At the revPBE level, a sheet of TaMoS4 in Cm (2 layers) shows a density of states within about 0.2 eV of the Fermi energy of 0.443 states/eV per atom.

At the PBE+D3(BJ) level, the (10-10) surface plane of InBi (indium monobismuthide) in P63/mmc (film thickness 10.8 Å) shows a density of states within about 0.2 eV of the Fermi energy of 0.619 states/eV per atom.

At the rev-vdW-DF2 level, MoNbSe4 in Cm shows a density of states within about 0.2 eV of the Fermi energy of 0.620 states/eV per atom.

At the DFT-PBE level, the (100) surface plane of Ir2YSi2 in I4/mmm (film thickness 10.0 Å) shows a density of states within about 0.2 eV of the Fermi energy of 0.530 states/eV per atom.

According to DFT-PBE, the (110) surface of Heusler MnCo2Si in Fm-3m (5.8 Å film) has a density of states within about 0.2 eV of the Fermi energy of 0.805 states/eV per atom, a spin polarisation of the electronic states near the Fermi level of 12.49 % and a maximum site-projected spin moment of 3.232 Bohr magnetons.

According to DFT-PBEsol, WNb2CN2 in Amm2 has a density of states within about 0.2 eV of the Fermi energy of 0.124 states/eV per atom.

At the DFT (LDA) level, the (001) surface plane of SnCuAg in I4/mmm (film thickness 19.2 Å) shows a density of states within about 0.2 eV of the Fermi energy of 0.330 states/eV per atom.

According to DFT-PBE, the (010) surface plane of Cu2AgNi in P21/m (film thickness 6.6 Å) (remark: doubtful) has a density of states within about 0.2 eV of the Fermi energy of 0.577 states/eV per atom.

According to DFT-PBE, CoCu3 in Fm-3m has a density of states within about 0.2 eV of the Fermi energy of 1.415 states/eV per atom, an average electron speed at the Fermi level of 1.900 10⁵ m/s, a spin polarisation of the electronic states near the Fermi level of -75.43 % and a maximum site-projected spin moment of 1.537 Bohr magnetons.

At the DFT-PBEsol level, the (001) surface plane of ZnMg2 in C2/c (film thickness 12.4 Å) shows a density of states within about 0.2 eV of the Fermi energy of 0.358 states/eV per atom.

At the DFT-PBE level, anti-CdI2-type dititanium monoxide in P-3m1 shows a density of states within about 0.2 eV of the Fermi energy of 0.363 states/eV per atom and an average electron speed at the Fermi level of 3.817 10⁵ m/s.

At the DFT-r2SCAN level, a nanosheet of 2H-tantalum disulphide (4L) shows a density of states within about 0.2 eV of the Fermi energy of 0.727 states/eV per atom.

According to DFT-r2SCAN, rock-salt carborundum in Fm-3m has a density of states within about 0.2 eV of the Fermi energy of 0.117 states/eV per atom.

According to DFT-PBE, a (001) slab of TiSi2 (titanium disilicide) (about 8 Å thick, with zirconium in place of the outermost titanium) has a density of states within about 0.2 eV of the Fermi energy of 0.571 states/eV per atom.

At the SCAN level, In2SbBi in P21/m (remark: doubtful) shows a density of states within about 0.2 eV of the Fermi energy of 0.242 states/eV per atom.

According to DFT-PBE, the (001) surface plane of Sn2Ga2Ni3 in C2/m (film thickness 4.9 Å) has a density of states within about 0.2 eV of the Fermi energy of 0.655 states/eV per atom.

According to DFT-r2SCAN, NiPdCoFe3 in Amm2 has a density of states within about 0.2 eV of the Fermi energy of 0.801 states/eV per atom, a spin polarisation of the electronic states near the Fermi level of -65.82 % and a maximum site-projected spin moment of 3.054 Bohr magnetons.

According to DFT (LDA), Fe2As (diiron arsenide) in P4/nmm has a density of states within about 0.2 eV of the Fermi energy of 1.094 states/eV per atom, a spin polarisation of the electronic states near the Fermi level of -53.78 % and a maximum site-projected spin moment of 1.994 Bohr magnetons. When Fe2As (P4/nmm) is measured, the ordered moment is 1.28 μB (for Fe, 290 K, Fe I site).

According to DFT-PBEsol, a (001) film of Nb3Au2 (about 8 Å thick, with Hg for the outermost Au) (remark: doubtful) has a density of states within about 0.2 eV of the Fermi energy of 1.011 states/eV per atom.

According to DFT-PBE, a (11-20) slab of VB2 (vanadium diboride) (about 8 Å thick, with molybdenum in place of the outermost vanadium) has a density of states within about 0.2 eV of the Fermi energy of 0.429 states/eV per atom.

At the DFT-r2SCAN level, the (100) surface plane of GaMnNi2 in I4/mmm (film thickness 3.7 Å) shows a density of states within about 0.2 eV of the Fermi energy of 0.562 states/eV per atom, a spin polarisation of the electronic states near the Fermi level of -4.49 % and a maximum site-projected spin moment of 4.119 Bohr magnetons.

According to DFT-PBEsol, the (001) surface plane of Mo (molybdenum) (film thickness 15.8 Å) has a density of states within about 0.2 eV of the Fermi energy of 0.874 states/eV per atom.

At the DFT-PBEsol level, L10 GaMn shows a density of states within about 0.2 eV of the Fermi energy of 0.462 states/eV per atom, an average electron speed at the Fermi level of 5.264 10⁵ m/s, a spin polarisation of the electronic states near the Fermi level of -26.40 % and a maximum site-projected spin moment of 2.374 Bohr magnetons.

At the RPBE level, the (110) surface of VFe2Al in Fm-3m (8.0 Å film) (remark: doubtful) shows a density of states within about 0.2 eV of the Fermi energy of 0.965 states/eV per atom.